Computed values

rev-vdW-DF2//r2SCAN+rVV10 predicts that the etch step (*O)2SiF2 + HF(g) → (*O)SiF3 + *OH (HF breaking the Si-O back bond, with a neighbouring group of the surface as the proton's relay; once the site has reacted with 1 HF) on α-cristobalite SiO₂(101) surface with 4.9 NH₂ groups per nm² (in-plane cell area of 1.63 nm²) (remark: not checked against measurements; the surface is metastable, as it has a lower form) has an energy change on adsorption of the intact reactant (negative if bound) of -0.63 eV and an energy change on forming the product from the separated reactants of -0.44 eV.

DFT-HSE06 gives the ruthenium interstitial in ordered In₀.₅Al₀.₅P [P4̄m2, no. 115] (each chemical potential set to the energy per atom of the pure element) (remark: a lower state may be missing; a hybrid suits this metal reservoir poorly; not checked against measurements) a ΔE_f(q = -2) with the Fermi energy at the VBM of 6.25 eV.

RPBE//rev-vdW-DF2 gives the bond scission of adsorbed CHCHCC(O)CH₂CH₂CC that gives CCHCC(O)CH₂CH₂CC* and H* on iridium (100) (remark: not checked against measurements) a ΔE of reaction with adsorbates at infinite separation of 0.27 eV.

transition-state theory on RPBE with r2SCAN+rVV10's prefactor predicts that a lone Bi ad-atom on Al(110) (remark: the same calculation in r2SCAN+rVV10 missed its lab check on barriers) has a hopping rate per path in the second easiest direction at 25 °C of 35 s⁻¹, a hopping rate per path in the second easiest direction at 100 °C of 4200 s⁻¹, a hopping rate per path in the second easiest direction at 250 °C of 990000 s⁻¹ and a hopping rate per path in the second easiest direction at 400 °C of 2e+07 s⁻¹.

rev-vdW-DF2 predicts that SiClI₂* → SiClI* + I* on the Sc/Si-terminated ScSi(010) surface (lattice constants c < a < b) (remark: not checked against measurements) has a ΔE of reaction with adsorbates at infinite separation of -0.98 eV.

HSE06 at r2SCAN's lattice gives the carbon-germanium pair (C_O–Ge_Zr) in m-ZrO₂ (charge +2, at a 3-fold site of O, C1 symmetry, local vibrational mode: the highest of 2, mainly a stretch of O-C) (remark: its lab check passed, but had no case like this) a harmonic frequency of 1485 cm^-1.

r2SCAN + T-matrix and Boltzmann transport gives Mg on C's site in 3C-SiC [F-43m] (neutral, Mg relaxed off the site, like an interstitial beside a vacancy, 1e20 defects/cm³) (remark: this method missed its lab check) a mean defect-induced phonon scattering rate at 2 THz of 0.75 ns⁻¹, a mean defect-induced phonon scattering rate at 3 THz of 5.4 ns⁻¹, a mean defect-induced phonon scattering rate at 4 THz of 33 ns⁻¹, a mean defect-induced phonon scattering rate at 6 THz of 310 ns⁻¹, a mean defect-induced phonon scattering rate at 8 THz of 230 ns⁻¹ and a mean defect-induced phonon scattering rate at 12 THz of 210 ns⁻¹.

PBEsol (partly with r2SCAN force constants) + T-matrix and Boltzmann transport gives erbium incorporated on the indium sublattice in ZnInGaO₄ (zinc indium gallium oxide) [R3m, no. 160] (ordered model, charge q = 0, n_def = 1×10²⁰ cm⁻³) (remark: the same calculation in r2SCAN missed its lab check; the real, disordered material conducts heat much less well) a mean inverse phonon lifetime at 2 THz from defect-induced force-constant changes alone of 0.90 ns⁻¹ and a mean inverse phonon lifetime at 3 THz from defect-induced force-constant changes alone of 9.3 ns⁻¹.

LDA on r2SCAN+rVV10 geometries gives a free-standing (110) film of 6 cation layers cut from rutile (P42/mnm) TiO2 (2×1 cell, bare, doped with 2 La for Ti and 1 O vacancy per 38 Å² cell, dopants in the outermost cation layer) (remark: the same calculation in r2SCAN+rVV10 missed its lab check) a segregation energy E_seg relative to the centre of the film (negative if favourable) of -0.440 eV per La.

rev-vdW-DF2 predicts that oxygen diffusion from below toward the Ru(101̄1) surface (O overlayer of areal density 4.5 nm⁻² (3 atoms per cell), most weakly held atom rising from its optimal site 2.15 to 4.3 Å beneath the surface to its optimal site no more than 2.15 Å beneath it, remainder left adsorbed) (remark: not checked against measurements) has a zero-point-exclusive overall barrier height of 1.47 eV, a zero-point energy (ZPE) contribution to the activation barrier of -0.04 eV and an attempt frequency ν_0 (T = 300 °C) of 9.5e+12 s⁻¹.

binary-encounter-Bethe (BEB) theory on G0W0 levels//ωB97X-D3(BJ) gives gaseous CF3CH2CHF2 (name: 1,1,1,3,3-pentafluoropropane) (remark: not checked against measurements) a σ_ion (total, electron impact, 15 eV) of 0.0813 Å², a σ_ion (total, electron impact, 20 eV) of 1.37 Å², a σ_ion (total, electron impact, 30 eV) of 4.86 Å², a σ_ion (total, electron impact, 50 eV) of 8.87 Å², a σ_ion (total, electron impact, 70 eV) of 10.6 Å² and a σ_ion (total, electron impact, 100 eV) of 11.4 Å².

DFT-r2SCAN gives an O atom (bonded to 3 Ga at 1.81 to 1.93 Å) in amorphous In-Ga-O with In:Ga = 1:5 (defect-free, melt-quenched sample 8) (remark: such values missed their lab check; a learned potential made the glass) a C_Q (e²qQ/h) of ¹⁷O of 5.61 MHz and an EFG tensor asymmetry of 0.17.

r2SCAN on r2SCAN+rVV10 geometries gives an S atom (bonded to H and C, and to Al of the surface; donating an H bond to O) of intact adsorbed EtSH on bare α-Al2O3(1-102) (coverage 0.82 per nm²) (remark: at best metastable, as a reacted form is lower) a ground-state partial charge on S from Bader analysis of -0.33 e, a final-state Bader charge of S, including the core-hole charge of -0.21 e and an increase in the adsorbate's Bader electron population with the core hole (an overestimate of the charge transfer) of 0.21.

DFT-r2SCAN predicts that an ordered substitutional alloy with Ca occupying 1/16 of the Mo sites in Mo [Im3̄m, no. 229] (charge-neutral Mo₁₅Ca cell with Pm-3m symmetry, uniaxial tensile loading along [100], all other stress components relaxed to zero) has an ε_trans along [010] at ε_axial = +1% of -0.3 %, an ε_trans along [010] at ε_axial = +2.5% of -0.6 %, an ε_trans along [010] at ε_axial = +5% of -1.2 %, an ε_trans along [010] at ε_axial = +7.5% of -1.8 %, an ε_trans along [010] at ε_axial = +10% of -2.5 % and an ε_trans along [010] at ε_axial = +12.5% of -3.2 %.

harmonic transition-state theory on optB88-vdW//rev-vdW-DF2 gives the reaction SiBrI* → SiI* + Br* on Si-terminated Mo5Si3(110) (remark: the same calculation in rev-vdW-DF2 missed its lab check on barriers) a log10 of the rate constant of the forward reaction in s⁻¹ at 200 °C of 6.2, a log10 of the rate constant of the forward reaction in s⁻¹ at 300 °C of 7.3, a log10 of the rate constant of the forward reaction in s⁻¹ at 400 °C of 8.1 and a common logarithm of the rate constant of the back reaction in s⁻¹ per site, at 300 °C and unit coverages of 3.5.

r2SCAN+rVV10 predicts that the ligand transfer F* + Al(CH3)3 → CH3* + AlF(CH3)2, which hands CH3 to a top In atom (originally bonded to 3 O and 3 F) on fluorinated bixbyite In2O3(111), with 3.4 F per nm² (1.78 nm² cell) (remark: this method missed its lab check on barriers; a higher saddle may lie on the way; the reagent may bind far more strongly at the surface's O) has an activation energy E_a, referenced to the adsorbed state of 1.13 eV and an overall energy barrier, desorption included (largest energy rise from any state to any later state) of 2.55 eV.

DD-r2SCAN gives the carbon-tin pair (C_O–Sn_Hf) in m-HfO₂ (O site surrounded by 3 Hf atoms averaging 2.08 Å away, m_tot(q = +1) = 1 μB, m_tot(q = 0) = 2 μB) (remark: one charge is never the lowest (negative U); the spin is unsure; such values missed their lab check) a vertical electron photoionization energy of the defect in charge state 0 of 5.60 eV.

DFT-r2SCAN gives zinc blende Zn0.67Mg0.33O with Sr on 16.7% of the cation sites (stress-free, one quasi-random Zn24Mg16Sr8O48 cell) (remark: not checked against measurements) an energy relative to the wurtzite-type (B4) structure of 32.6 meV per formula unit.

PBEsol ΔSCF on r2SCAN+rVV10 geometries predicts that a surface Ti atom (bonded to H and 5 N, and to Si of the adsorbate; 0.1 Å below the adsorbate-free surface's top heavy atom) beside intact adsorbed SiH3 on bare TiN(100) surface (surface concentration Γ = 0.86 nm⁻²) (remark: its lab check passed, but had no case like this) has a Ti 2p3/2 binding energy shift relative to the substrate peak of 0.10 eV.

r2SCAN+rVV10 on rescaled r2SCAN geometries gives C trapped at a vacancy of N in Ta4N5 [I4/m] (the lowest of the inequivalent N sites, C next to 5 Ta) (remark: not checked against measurements) a vacancy trapping energy of interstitial carbon neglecting zero-point energy (positive when trapping is favorable) of 4.57 eV and a vacancy trap binding energy for the carbon interstitial (attraction positive, r2SCAN ZPVE included) of 4.59 eV.

CCSD(T)//ωB97X-D3(BJ) gives the fragmentation of an isolated Mo(CO)₃(NH₃) molecule into Mo(CO)₂(NH₃)⁻ and CO upon electron attachment (remark: not checked against measurements) a thermochemical threshold at 0 K of 1.70 eV.

DFT-HSE06 predicts that substitutional copper in diamond-cubic Ge [Fd3̄m, no. 227] (at the measured lattice, charge 0, spin 1/2, about Cs symmetry, nucleus: Ge with 1 Cu at 2.30 Å and 3 Ge at 2.45 Å, 2.3 Å from the atom with the most spin) (remark: probably depends on the cell's size; sensitive to the k-mesh) has an integrated spin magnetization in the atom's Voronoi volume of 0.004 electrons, a s-orbital spin population in the atom's PAW sphere of -0.001 electrons, a N_p↑ − N_p↓ in the atom's PAW sphere of -0.001 electrons and a d-projected spin magnetization within the atom's PAW sphere of 0.003 electrons.

DFT-r2SCAN gives Ag on Zn's site in zinc-blende ZnS [F-43m] (charge -1) (remark: such values missed their lab check, which had only other elements) a mean initial-state S 2p binding energy shift of 4 atoms at 2.5 Å from the defect centre, relative to the pristine crystal of -0.83 eV and a mean initial-state Zn 2p binding energy shift of 12 atoms at 3.8 Å from the defect centre, relative to the pristine crystal of -0.46 eV.

DFT-r2SCAN predicts that osmium incorporated on the gallium sublattice in β-Ga₂O₃ [C2/m, no. 12] (Ga site surrounded by 6 O atoms averaging 2.00 Å away, m_tot(q = +2) = 3 μB, m_tot(q = +1) = 2 μB) (remark: this method missed its lab check) has a double donor level (+1/+2) above E_v of 1.22 eV and a double donor level (+1/+2) below E_c of 1.81 eV.